Simulation summary

Q: What does PBEsol give for SnInMg6 (P4/mmm, tetragonal)?
A: The compression modulus is 44 GPa.

Q: What does optPBE-vdW give for KH4WNS4 (I-4)?
A: The compression modulus is 13 GPa.

Task: estimate the PET-OMAD-S (machine-learned potential) result for Cd2Zn3BeS4Se2 (P1, triclinic).
Answer: compression modulus 68 GPa

Q: What does PBEsol give for Ga2AgPTe2 (I-4m2, tetragonal)?
A: The compression modulus is 58 GPa.

Q: What does PBEsol give for In4AgNi (P4/mmm, tetragonal)?
A: The compression modulus is 75 GPa.

Q: What does PBEsol give for FeBa2H6 (Fm-3m, cubic)?
A: The compression modulus is 47 GPa.

Task: estimate the HSEsol result for Pd7Sb (Fm-3m, cubic).
Answer: compression modulus 195 GPa

Q: What does MACE-MPA-0 (machine-learned potential) give for Lu2S2Te (Immm, orthorhombic)?
A: The compression modulus is 44 GPa.

Q: What does PET-MAD-S 1.6 (machine-learned potential) give for Zn2Ir (P-62m, hexagonal)?
A: The compression modulus is 149 GPa.

Task: estimate the PET-OMAD-S (machine-learned potential) result for Zn3PtBa (I4mm, tetragonal).
Answer: compression modulus 61 GPa

Q: What does PBEsol give for MoV (Fd-3m, cubic)?
A: The compression modulus is 241 GPa.

Q: What does PET-OMat-S (machine-learned potential) give for K4SiCN4 (C2/m, monoclinic)?
A: The compression modulus is 26 GPa.

Task: estimate the PBEsol result for ordered Hf0.5Zr0.5Mn2 (F-43m, cubic).
Answer: compression modulus 206 GPa

Q: What does PET-OMat-S (machine-learned potential) give for GaIn4As2P3 (R3m, rhombohedral)?
A: The compression modulus is 55 GPa.

Task: estimate the PBEsol result for YCaSbS (R3m, rhombohedral).
Answer: compression modulus 56 GPa

Q: What does PET-OMAD-S (machine-learned potential) give for Ga6AsSb5 (P3m1, trigonal)?
A: The compression modulus is 50 GPa.

Q: What does PET-OMat-S (machine-learned potential) give for PtNb2 (I4/mcm, tetragonal)?
A: The compression modulus is 206 GPa.

Task: estimate the MACE-MPA-0 (machine-learned potential) result for TaZr2SiC4 (P3m1, trigonal).
Answer: compression modulus 158 GPa

Q: What does PET-OMAD-S (machine-learned potential) give for Al4NP3 (R3m, rhombohedral)?
A: The compression modulus is 95 GPa.

Task: estimate the HSE03 result for CuNaS (P63/mmc, hexagonal).
Answer: compression modulus 48 GPa

Task: estimate the PBEsol result for Co4Al3Ge (P4/mmm).
Answer: compression modulus 192 GPa

Task: estimate the PET-OMat-S (machine-learned potential) result for Mn3ReGa4Si4 (I4mm).
Answer: compression modulus 169 GPa

Q: What does MACE-MPA-0 (machine-learned potential) give for Au2GaSb (R3m)?
A: The compression modulus is 70 GPa.

Task: estimate the PBEsol result for Mg2Zn4S5Se (P3m1).
Answer: compression modulus 68 GPa